Computed values

r²SCAN+rVV10 predicts that the reaction Cl* + H* → HCl(g) (recombinative desorption) at neighbouring atoms of two dimers in one row (Si-Cl and Ge-H) on otherwise unpassivated Si(001)-(2×1) (2.36 nm² surface cell) (remark: the reference surface relaxed to a lower form) has a zero-point energy correction to the reaction energy to the separated products of -0.08 eV.

r²SCAN+rVV10 gives the etch step HF(g) → F (on 1 Zr) + H (on 1 N) (HF splitting its H-F bond, starting over Zr and N) on clean ZrN(100) surface (1.36 nm² surface cell) (remark: its electronic state is in doubt) a ZPE(product) − ZPE(separated reactants) of 0.08 eV.

r²SCAN+rVV10 gives the etch step SF6(g) → F (on 1 Zr) + F (on 2 Zr) + SF4 (on 1 Zr), where the SF4 is held only through its F, with no bond from its S to the surface (SF6 breaking its S-F bond) on bare monoclinic ZrO2(-111) (1.33 nm² cell) (remark: the path was followed in a higher electronic state) a ZPE(product) − ZPE(separated reactants) of -0.12 eV.

r²SCAN+rVV10 predicts that the reaction OH* + aniline → NHPh* + H2O (surface group's replacement) on hydroxylated MgO(111), 13.1 bridging OH/nm² (0.91 nm² surface cell) (remark: the product isn't quite the equation's) has a ZPE correction to the reaction energy, separated reactants → separated products of -0.09 eV.

r²SCAN+rVV10 predicts that the reaction La-O + H2O → La-OH + H-O of one molecule with one La-O bond in La2Si2O7 with an amorphous structure (local geometry of one bond selected for a low transition state: length 2.16 Å, La–O–La angles involving it 127° and 138°, 6 O nearest neighbours at the attacked La, 3 La at the leaving O) (remark: a learned potential made the glass; other bonds change too; the attacked bond doesn't fully break) has a ZPE correction to the reaction energy (from the gas-phase molecule and pristine glass) of 0.09 eV.

r²SCAN+rVV10 predicts that the etch step *GaF3 + HCl(g) → *GaF3-Cl + H (on 1 O) (HCl splitting its H-Cl bond) on fluorinated β-Ga2O3(010), with 2.9 terminal F and 8.7 bridging F per nm² (1.37 nm² surface cell) (remark: other bonds change too; the product isn't quite the equation's; the surface is metastable, as it has a lower form) has a ZPE(product) − ZPE(separated reactants) of 0.17 eV.

r²SCAN+rVV10 predicts that the reaction O-H* + WCl5 → O-WCl4* + HCl (first ligand exchange) on silanol-terminated SiO2(101) in the α-cristobalite structure, α_OH = 4.9 OH/nm² (single silanols only) (1.63 nm² surface cell) has a ZPE correction to the reaction energy, separated reactants → separated products of -0.12 eV.

r²SCAN+rVV10 predicts that the reaction Si-Si + NH3 → Si-NH2 + H-Si of one molecule with one Si-Si bond in amorphous SiOₓ with x = 1.5 (modelled as Si44O66) (at one 2.42 Å bond picked for a low transition state, with the attacked Si bonded to 2 O and 2 Si, and the leaving Si to 2 O and 2 Si at angles of 101°, 105° and 125° to the bond) (remark: the glass is a bond-switching model) has a ZPE correction to the reaction energy (from the gas-phase molecule and pristine glass) of 0.05 eV.

r²SCAN+rVV10 predicts that the reaction CH3* + H* → CH2* + H2(g) (elimination from an adsorbed fragment; the group's H leaves with the other site's H) at two bonded surface atoms (Ga-CH3 and N-H) on otherwise unpassivated GaN(10-10) surface (1.32 nm² surface cell) (remark: other bonds change too) has a zero-point energy correction to the reaction energy to the separated products of -0.29 eV.

r²SCAN+rVV10 predicts that the etch step *W + *Cl → WCl(g) (the W is an adatom, and takes Cl from the terrace) on W(110) whose terrace holds 0.9 Cl atoms per nm² (1.13 nm² surface cell) (remark: the open-shell product is less sure) has a zero-point correction to the reaction energy to the separated products of -0.04 eV.

r²SCAN+rVV10 predicts that the etch step (*Si)GeH2Cl → *SiH + GeHCl(g) (GeHCl leaving) on H-terminated Si(111) (one H per surface Si atom) (1.15 nm² surface cell) has a zero-point correction to the reaction energy (to the separated products) of -0.08 eV.

r²SCAN+rVV10 gives the reaction H2(g) → H* + H* (dissociative adsorption) at the two atoms of one dimer (bare As and bare As) on bare GaAs (001) slab with a c(4×4)β surface reconstruction (central member of a block of dimers, supercell area 1.28 nm²) (remark: other bonds change too) a ZPE contribution to the overall reaction energy, from the separated reactants to the product of 0.12 eV.